First-principles data

r2SCAN+D3(BJ)-ATM predicts that the (101) surface of Rh2PdSi2 in P4/mbm (10.3 Å film) (remark: doubtful: it includes the strain energy of another functional's geometry) has a γ_surf of 2.18 J/m².
PBEsol gives the (110) surface of orthorhombic NiGe in Pnma (5.8 Å film) a γ_surf of 1.76 J/m².
rev-vdW-DF2 gives AlPt6Hf in P4/mmm a D(E) averaged from about 0.4 eV below to about 0.4 eV above EF of 0.479 states/eV per atom.
PBEsol predicts that a neutral N vacancy (site 3 of 6) in Zr2Ti3CrN6 in Amm2 (24-atom cell) has an average outward displacement of the defect's nearest neighbors of 0.035 Å and a largest displacement magnitude among host-lattice atoms of 0.073 Å.
r2SCAN gives the W_Hf defect in Pd4HfSc3 in R-3m (on 1 of 4 sublattice sites) (remark: doubtful) a substitution energy E_sub of 2.99 eV.
HSE06 predicts that the (001) Ga2NiCa surface in Cmcm (slab thickness = 17.2 Å) (remark: doubtful: it includes the strain energy of another functional's geometry) has a γ_surf of 1.25 J/m².
HISS gives the (001) Rh2Ta surface in Cmcm (slab thickness = 3.9 Å) a D(E) averaged from about 0.2 eV below to about 0.2 eV above EF of 0.837 states/eV per atom.
MACE-MPA-0 (machine-learned potential) predicts that the neutral Hf_Ti defect (next to 4 C and 2 N) in HfTiCN in Pmm2 (32 atoms per supercell, pure elements as reference) has a formation energy E_f of -0.25 eV.
r2SCAN predicts that the (10-10) Zn3PtSc3Si2 surface in P-62m (slab thickness = 11.3 Å) has a γ_surf of 1.63 J/m².
PBEsol gives a (010)-oriented surface of EuF3 (europic fluoride) in Pnma (slab thickness = 10.5 Å) a net spin moment of 1.50 Bohr magnetons per atom.
r2SCAN predicts that a neutral As vacancy (site 2 of 2) in Sc4As3Se in Cmmm (32-atom cell) has a D(E) averaged from about 0.4 eV below to about 0.4 eV above EF of 0.324 states/eV per atom.
PBEsol gives the Bi_S defect (site 2 of 2) in La2S3 (dilanthanum trisulfide) in C2/m (5.56% Bi doping) a total magnetization of the cell of 1 μB and a highest spin magnetic moment among all atomic sites of 0.465 μB.
HSE06 predicts that In3Se4 in R-3m has a D(E) averaged from about 0.4 eV below to about 0.4 eV above EF of 0.150 states/eV per atom.
HSE06 gives the P_Se defect in Ge3SeTe2 in P3m1 (on 1 of 4 sublattice sites) a calculated max. energy gap near EF of 0.340 eV and a calculated energy separation between the highest filled and lowest empty states of 0.000 eV.
r2SCAN+rVV10 predicts that Ni substituting for Cu in Y2AuCuSi2 in P-6m2 (1 in 4) has a D(E) averaged from about 0.4 eV below to about 0.4 eV above EF of 0.385 states/eV per atom.
PBEsol predicts that Sr2Ag3Au3Ga8 in Immm has a D(E) averaged from about 0.4 eV below to about 0.4 eV above EF of 0.375 states/eV per atom and an E_mix (ref. SrAg3Ga4 and SrAu3Ga4, both P4/mmm) of -1.142 meV/atom.
PBEsol predicts that PtLa2Ba in R-3m has an elastic stiffness c13 of 10.56 GPa, an elastic stiffness c33 of 32.65 GPa, an elastic stiffness c44 of 6.56 GPa, a ν (Hill average) of 0.330, a polycrystalline longitudinal sound velocity of 2.143 km/s and a S-wave velocity of the polycrystalline material of 1.079 km/s.
PET-OMat-S (machine-learned potential) gives the Pt_Co defect in SnCoY in Pnma (on 1 of 8 sublattice sites) a substitution energy E_sub of -1.55 eV.
r2SCAN predicts that A15 AlMo3 in Pm-3n has a lattice constant a of 4.950 Å. In the lab, AlMo3 (Pm-3n) shows a = 4.95 Å (A15).
r2SCAN gives YRhZn2Cd2 in Imm2 a maximum phonon frequency at Γ (simulation cell) of 277.9 cm^-1.
PBEsol predicts that the neutral V_Mg defect in ordered CaMg1.5Zn0.5 in P63/mmc (36 atoms per supercell, pure elements as reference) has a formation energy E_f of 1.05 eV.
HSE06 gives the (10-10) In3PdRu2Sc3 surface in P-62m (slab thickness = 19.8 Å) (remark: doubtful: it includes the strain energy of another functional's geometry) a γ_surf of 1.37 J/m².
HISS predicts that ordered CoGa0.25Al0.75 in Pmmm has a D(E) averaged from about 0.4 eV below to about 0.4 eV above EF of 0.232 states/eV per atom.
HSE06 predicts that the neutral Cu_i defect in Cu4Y4K2Se9 in C2/m (38 atoms per supercell, pure elements as reference) (remark: doubtful: it includes the strain energy of another functional's geometry) has a formation energy E_f of 1.65 eV.
MS-PBEl gives the neutral V_Pt defect in Pd5PtZr2 in Pbam (32 atoms per supercell, pure elements as reference) (remark: doubtful: it includes the strain energy of another functional's geometry) a formation energy E_f of 2.86 eV.
PBEsol gives Ge substituting for Al (site 2 of 2) in In3GaAl2As6 in Pm (1 in 4) (remark: doubtful) a substitution energy E_sub of 1.37 eV.
PET-OMat-S (machine-learned potential) predicts that the (100) NiPd3Fe2 surface in C2/m (slab thickness = 15.8 Å) has a γ_surf of 1.81 J/m².
r2SCAN gives the (100) CuNiLaSi2 surface in P4/nmm (slab thickness = 8.2 Å) a D(E) averaged from about 0.2 eV below to about 0.2 eV above EF of 0.585 states/eV per atom.
HSE06 predicts that P substituting for Si (site 5 of 7) in Si7C in Pm (3.57% P) has a D(E) averaged from about 0.4 eV below to about 0.4 eV above EF of 0.114 states/eV per atom.
r2SCAN predicts that the (100) CoRhCaP2 surface in I-4m2 (slab thickness = 7.8 Å) (remark: doubtful: it includes the strain energy of another functional's geometry) has a γ_surf of 1.28 J/m².
HSE06@PBE gives the (10-10) surface of Cs3Cl2Br in P-3m1 (8.6 Å film) an EA of 1.51 eV.
r2SCAN+SOC gives HfSe4 in P4/mcc a D(E) averaged from about 0.4 eV below to about 0.4 eV above EF of 0.111 states/eV per atom.